Relaxed structures from a DFT study of cleavage through a sheet of interstitial H in the (0001) plane of SiC (P63mc); 4H polytype, 24.4 H per nm² or 2 per primitive cell of the plane, neutral cell, cut between atomic planes 1.89 Å apart, with Si outermost on one side and C on the other

They can include metastable forms, forms that only their symmetry keeps from distorting, and reference structures, such as a clean host or a free molecule. Many lattices were held, and may come from another functional. Learned potentials proposed many of the starting structures, and made any amorphous part.

A slab (8 C, 2 H and 8 Si atoms), relaxed in r2SCAN with the first 4 atoms held:
18
Lattice="3.0765 0 0 1.5382 2.6643 0 0 0 30.8" pbc="T T F"
C 1.539 2.664 13.798
Si 1.539 0.888 14.429
C 1.539 0.888 16.323
Si 1.539 2.664 16.947
H 1.539 0.888 5.186
C 1.539 0.888 6.287
Si 1.539 2.664 6.877
C 1.539 2.664 8.761
Si 3.077 1.776 9.396
C 3.077 1.776 11.286
Si 1.539 2.664 11.913
C 1.539 2.664 18.831
Si 3.077 1.776 19.466
C 3.077 1.776 21.356
Si 1.539 2.664 21.984
C 1.539 2.664 23.869
Si 1.539 0.888 24.487
H 1.539 0.888 25.975
